Computed values

Crystal  Symmetry  Case  Method  Remark  Root-mean-square displacement of atoms from their ideal lattice positions [Å]  ε<sub>max</sub>, largest principal strain against the volume-matched perfect crystal, in any cell, ±2 pp [%]
iridium  Fm-3m, #225  randomly placed Mo atoms on Ir sites, 5.8 per 100 lattice sites  PBEsol  -  0.02  0.1
tantalum metal  Im-3m, #229  randomly placed Zn atoms on Ta sites, 3.0 per 100 lattice sites  PBEsol  -  0.02  0.2
YAl<sub>3</sub>  P6<sub>3</sub>/mmc, #194  randomly placed Y vacancies, 6.2 per 100 lattice sites, or 25% of the Y sites  PBEsol  a cell changed shape, which a film might not allow  0.22  3.6